Calculations on MgTiRhTl (F-43m) with DFT (LDA) yield a harmonic average of the effective mass of holes over crystal directions of 0.852 mₑ, a GH of 21.15 GPa, a VRH Young's modulus of 60.40 GPa, a stiffness matrix element C11 of 145.0 GPa and a stiffness matrix element C12 of 136.8 GPa.

Calculations on MgZn4Se4Te (Imm2) with DFT (r2SCAN) yield a harmonic average of the effective mass of holes over crystal directions of 0.364 mₑ.

With LAK, we obtain for In6P5As (Pmm2) a harmonic average of the effective mass of holes over crystal directions of 0.231 mₑ.

Calculations on BeNa2SiSe4 (I-4) with DFT-PBEsol yield a harmonic average of the effective mass of holes over crystal directions of 0.484 mₑ, a stiffness matrix element C11 of 75.32 GPa, a stiffness matrix element C12 of 25.80 GPa, a stiffness matrix element C13 of 28.56 GPa, a stiffness matrix element C33 of 30.76 GPa and a stiffness matrix element C44 of 21.02 GPa.

With DFT (LDA), we obtain for TiSiC2 (P-4m2) a harmonic average of the effective mass of holes over crystal directions of 1.155 mₑ, a GH of 58.23 GPa, a VRH Young's modulus of 159.2 GPa, a stiffness matrix element C11 of 373.9 GPa and a stiffness matrix element C12 of 73.18 GPa.

Calculations on Cs2PbF2Cl2 (I4/mmm) with r2SCAN+rVV10+SOC yield a harmonic average of the effective mass of holes over crystal directions of 0.670 mₑ.

With DFT-PBEsol, we obtain for strontium arsenide (P-3m1) a harmonic average of the effective mass of holes over crystal directions of 0.253 mₑ, a GH of 17.29 GPa, a VRH Young's modulus of 44.69 GPa, a stiffness matrix element C11 of 67.58 GPa and a stiffness matrix element C12 of 30.91 GPa.

With DFT (r2SCAN), we obtain for ZnGa2SnN4 (I-4) a harmonic average of the effective mass of holes over crystal directions of 0.358 mₑ.

Calculations on CsGaPH (P3m1) with DFT (r2SCAN) yield a harmonic average of the effective mass of holes over crystal directions of 0.670 mₑ.

Calculations on KHSe (R3m) with DFT (r2SCAN) yield a harmonic average of the effective mass of holes over crystal directions of 0.892 mₑ, a GH of 6.12 GPa, a VRH Young's modulus of 16.13 GPa, a stiffness matrix element C11 of 26.41 GPa and a stiffness matrix element C12 of 13.17 GPa.

Calculations on ordered Ba0.25Sr0.75C2 (C2) with DFT-PBEsol (remark: doubtful) yield a harmonic average of the effective mass of holes over crystal directions of 2.903 mₑ.

Calculations on Li2MgBr2Cl2 (Cmmm) with BLYP (remark: doubtful) yield a harmonic average of the effective mass of holes over crystal directions of 1.137 mₑ.

Calculations on BeZn4S5 (I-4m2) with DFT-PBEsol yield a harmonic average of the effective mass of holes over crystal directions of 0.408 mₑ, a GH of 38.65 GPa, a VRH Young's modulus of 100.2 GPa, a stiffness matrix element C11 of 141.4 GPa and a stiffness matrix element C12 of 37.59 GPa.

With DFT (r2SCAN), we obtain for Li2V2Se5S (P1) (remark: doubtful) a harmonic average of the effective mass of holes over crystal directions of 1.418 mₑ.

With PBEsol+U, we obtain for ZnCN2 (R-3m) (remark: doubtful) a harmonic average of the effective mass of holes over crystal directions of 0.921 mₑ.

Calculations on CsRbAuI (F-43m) with DFT (r2SCAN) yield a harmonic average of the effective mass of holes over crystal directions of 1.014 mₑ.

With DFT (LDA), we obtain for BaSrBi2B2S8 (Cm) a harmonic average of the effective mass of holes over crystal directions of 0.558 mₑ.

With MS-PBEl, we obtain for Bi2InTe3SeCl (Cm) (remark: doubtful) a harmonic average of the effective mass of holes over crystal directions of 0.333 mₑ.

Calculations on PbSbO2F (P21/m) with hybrid DFT (HSE06) (remark: doubtful) yield a harmonic average of the effective mass of holes over crystal directions of 1.175 mₑ.

With DFT-PBEsol, we obtain for Cd2MgZn3Se6 (P1) a harmonic average of the effective mass of holes over crystal directions of 0.234 mₑ.

Calculations on BaSrSi (F-43m) with TASK (remark: doubtful) yield a harmonic average of the effective mass of holes over crystal directions of 0.807 mₑ.

Calculations on Ba2MgBi2 (Cmc21) with AK13 yield a harmonic average of the effective mass of holes over crystal directions of 0.405 mₑ.

Calculations on K2MgGeS4 (I-42m) with DFT-PBEsol (remark: doubtful) yield a harmonic average of the effective mass of holes over crystal directions of 1.014 mₑ.

With DFT-PBEsol, we obtain for HfSn2GeO8 (Cmm2) a harmonic average of the effective mass of holes over crystal directions of 1.603 mₑ, a GH of 100.3 GPa, a VRH Young's modulus of 259.2 GPa, a Poisson's ratio (Voigt–Reuss–Hill average) of 0.291 and a longitudinal wave speed cL in a polycrystal of 6.795 km/s.

Calculations on LiSb3O4Cl2 (Amm2) with DFT (r2SCAN) yield a harmonic average of the effective mass of holes over crystal directions of 0.900 mₑ.

Calculations on KSeBiS (Cm) with hybrid DFT (HSE06) yield a harmonic average of the effective mass of holes over crystal directions of 0.845 mₑ and a maximum phonon frequency at Γ (simulation cell) of 349.2 cm-1.

With DFT (r2SCAN), we obtain for InSb2O4Br (P4/mmm) a harmonic average of the effective mass of holes over crystal directions of 0.758 mₑ and a median optical transition energy of 5.987 eV.

Calculations on CaAgSeCl (R-3m) with rVV10 yield a harmonic average of the effective mass of holes over crystal directions of 0.697 mₑ, a GH of 15.74 GPa, a VRH Young's modulus of 41.21 GPa, a stiffness matrix element C11 of 70.31 GPa and a stiffness matrix element C12 of 36.92 GPa.

With vdW-DF-cx, we obtain for Sn2TaSb3O12 (P1) a harmonic average of the effective mass of holes over crystal directions of 1.467 mₑ.

With DFT (LDA), we obtain for K4Ca2Cd2BiSb3 (Fmm2) (remark: doubtful) a harmonic average of the effective mass of holes over crystal directions of 0.609 mₑ.

With TASK, we obtain for NaLi2YAs2 (P-3m1) a harmonic average of the effective mass of holes over crystal directions of 0.323 mₑ.

With DFT (LDA), we obtain for Sc2MgSe4 (R3m) a harmonic average of the effective mass of holes over crystal directions of 0.416 mₑ.